Au4Cu3Ni (Pmmm), neutral Cu-on-Ni antisite (CuNi), calculated in a cell of 32 atoms by DFT-LDA => electronic DOS in a window of about ±0.4 eV centered on the Fermi energy 0.428 states/eV per atom
gamma′-Co3Ta by r2SCAN+rVV10+SOC => electronic DOS in a window of about ±0.4 eV centered on the Fermi energy 0.794 states/eV per atom
AuNTi3 (Cmcm), C dopant on a N site (CN), 1 out of 6 by DFT (r2SCAN) => electronic DOS in a window of about ±0.4 eV centered on the Fermi energy 0.704 states/eV per atom
BBa2Ir2Sn2 (C2/m) by vdW-DF3-opt1 => electronic DOS in a window of about ±0.4 eV centered on the Fermi energy 0.436 states/eV per atom